DFT results

DFT (r2SCAN) gives a Ba2MgAs2(100) slab in #36 (9.1 Å thick film) a surface energy γ of 0.81 J m-2.

DFT (r2SCAN) predicts that ordered LaAs0.5Sb0.5 in #123 has a volume per atom of 32.7 Å³/atom.

vdW-DF2 gives the (110) surface of Ti3ZnAl2 in P4/mmm (7.9 Å film) a mean density of states in a window of roughly ±0.2 eV centred on EF of 1.208 states/eV per atom.

DFT (r2SCAN) gives a Nb2W(001) slab in #139 (4.9 Å thick film) an E_vac − EF of 3.51 eV.